Simulation summary

## trigonal TaNb2VN4 (11-20) [P3m1], 5.8 Å film
optPBE-vdW results
density of states within about 0.2 eV of the Fermi level: 0.594 states/eV per atom
spin polarisation near the Fermi level: -0.69 %
largest spin moment on one atom: 0.690 μB

## Co2Pt [Pnma], (100) surface, 10.3 Å film
r2SCAN results
density of states within about 0.2 eV of the Fermi level: 0.741 states/eV per atom
spin polarisation near the Fermi level: -65.28 %
largest spin moment on one atom: 2.189 μB

## tetragonal PtPb2 (100) [I4/mcm], 13.9 Å film
HISS+SOC results
density of states within about 0.2 eV of the Fermi level: 0.394 states/eV per atom

## monoclinic Ru2CoNiGe4 [Cm]
HSE06 results
density of states within about 0.2 eV of the Fermi level: 0.319 states/eV per atom

## tetragonal HfCu2 (110) [I4/mmm], 6.9 Å film
LDA results
density of states within about 0.2 eV of the Fermi level: 0.540 states/eV per atom

## monoclinic La4RuAu (010) [C2/c], 12.7 Å film
vdW-DF2 results
density of states within about 0.2 eV of the Fermi level: 1.193 states/eV per atom

## monoclinic TaV5C6 (010) [C2/m], 8.9 Å film
MS1 results
density of states within about 0.2 eV of the Fermi level: 0.441 states/eV per atom

## TaW2Mo, (010)-oriented slab, about 11 Å thick (on the ordered crystal's own axes)
LDA results
density of states within about 0.2 eV of the Fermi level: 0.657 states/eV per atom

## cubic tellurium (111) [Pm-3m], 10.9 Å film
PBEsol results
density of states within about 0.2 eV of the Fermi level: 0.448 states/eV per atom

## tetragonal Ir4CuGa3 (100) [I4/mmm], 6.4 Å film
r2SCAN results
density of states within about 0.2 eV of the Fermi level: 0.563 states/eV per atom

## trigonal Ta2Mo2CN [P-3m1]
optB88-vdW results
density of states within about 0.2 eV of the Fermi level: 0.548 states/eV per atom

## tetragonal ScPdAg (110) [I4mm], 9.7 Å film
mBEEF results
remark: doubtful
density of states within about 0.2 eV of the Fermi level: 0.531 states/eV per atom

## SrMgPdAg [R3m]
r2SCAN-L results
density of states within about 0.2 eV of the Fermi level: 0.394 states/eV per atom
mean Fermi velocity: 7.120 10⁵ m/s

## orthorhombic Ru2Si (010) [Pnma], 4.0 Å film
r2SCAN results
density of states within about 0.2 eV of the Fermi level: 0.672 states/eV per atom

## hexagonal Ru5Ir [P-62m]
r2SCAN results
density of states within about 0.2 eV of the Fermi level: 0.741 states/eV per atom

## orthorhombic ScIrAl2 (001) [Cmcm], 14.0 Å film
PBEsol results
density of states within about 0.2 eV of the Fermi level: 0.544 states/eV per atom

## Pt2Pd3Zn2, (100) film, about 13 Å thick (on the ordered crystal's own axes)
vdW-DF-cx results
remark: doubtful: the average over energy may be far from the value at the Fermi level itself, and can even change the other way
density of states within about 0.2 eV of the Fermi level: 0.779 states/eV per atom

## monoclinic NiCu (001) [C2/m], 17.0 Å film
vdW-DF-cx results
density of states within about 0.2 eV of the Fermi level: 1.229 states/eV per atom
largest spin moment on one atom: 0.347 μB

## Fe3Pt4Ni2 [C2/m], (100) surface, 15.7 Å film
r2SCAN+rVV10 results
density of states within about 0.2 eV of the Fermi level: 0.688 states/eV per atom
spin polarisation near the Fermi level: -57.18 %

## MgScHf, (100)-oriented slab, about 8 Å thick
LDA results
density of states within about 0.2 eV of the Fermi level: 1.266 states/eV per atom

## rhombohedral RuIrNi2Al4 [R-3m]
LDA results
density of states within about 0.2 eV of the Fermi level: 0.528 states/eV per atom

## Au7Cu2 [P-62m], (10-10) surface, 6.7 Å film
HSE06 results
density of states within about 0.2 eV of the Fermi level: 0.270 states/eV per atom

## monoclinic Ge5Te6 (110) [C2/m], 17.5 Å film
mTASK results
remark: doubtful: the cells may differ in a second way, such as a distortion that only some of them made, so their differences needn't come from the stated change
density of states within about 0.2 eV of the Fermi level: 0.313 states/eV per atom

## tetragonal Y5Ag (110) [P4/mmm], 7.5 Å film
r2SCAN results
density of states within about 0.2 eV of the Fermi level: 1.776 states/eV per atom

## Pd6Cu2Ge [P-62m], (10-10) surface, 18.8 Å film
WC results
density of states within about 0.2 eV of the Fermi level: 0.477 states/eV per atom

## trigonal La2Au6Al (11-20) [P-3m1], 12.5 Å film
WC results
density of states within about 0.2 eV of the Fermi level: 0.454 states/eV per atom

## tetragonal Ca3Mg2Ag (110) [P4/mmm], 7.9 Å film
r2SCAN results
density of states within about 0.2 eV of the Fermi level: 0.809 states/eV per atom

## hexagonal InGa4Bi (11-20) [P6/mmm], 7.1 Å film
PBEsol results
remark: doubtful
density of states within about 0.2 eV of the Fermi level: 0.412 states/eV per atom

## monoclinic Sr2Ni2As2N (010) [C2/m], 9.9 Å film
PBEsol results
density of states within about 0.2 eV of the Fermi level: 0.607 states/eV per atom

## rhombohedral Y3Sc2 [R-3m]
HSE06 results
density of states within about 0.2 eV of the Fermi level: 1.264 states/eV per atom

## Pd2AuIn2 [P4/mbm], (100) surface, 7.4 Å film
WC results
density of states within about 0.2 eV of the Fermi level: 0.371 states/eV per atom

## triclinic TiNb2Mo6 (001) [P-1], 15.1 Å film
LDA results
density of states within about 0.2 eV of the Fermi level: 0.817 states/eV per atom